Calculated properties

- In₂Al₅P₃As₄ (No. 160), -1.5% uniaxial strain along [0001]: DFT-LDA calculated lowest direct band-gap energy E_dir 1.524 eV
- Co₇Cu intermetallic (No. 225): HSE near-Fermi-level density of states (DOS, window half-width ≈ 0.2 eV) 0.310 states/eV per atom, electron spin polarization in an energy window around EF -25.28 %, maximum atom-resolved spin moment 2.155 μ_B
- TiTe₃ (titanium telluride) (No. 11), at 2 GPa: HSE06+D3(BJ) (remark: without LO-TO splitting) highest phonon wavenumber at q = 0 (without LO–TO splitting) 292 cm^-1
- KTaO3 (Pm-3m), -1.2% uniaxial strain along [001]: GW (G0W0@PBE) calculated band gap 3.40 eV [lab value: unstrained KTaO3 (Pm-3m): band gap 3.4 eV]
- Ge-III, +3% biaxial strain in the (001) plane, other dimensions held: r²SCAN strain energy 20.32 meV/atom, ⟨σ∥⟩ (tension positive) 4.817 GPa
- ScRhS (scandium rhodium sulfide) (No. 216): MACE-MPA-0 (machine-learned potential) lowest zone-center optical phonon frequency (negative if imaginary) 78.69 cm^-1
- Mg2Zn2S3Te (P3m1): PBE0 calculated band gap 1.80 eV
- ScAu₂NiB (scandium gold nickel boride) (No. 123): SevenNet-0 (machine-learned potential) lowest zone-center optical phonon frequency (negative if imaginary) -247.0 cm^-1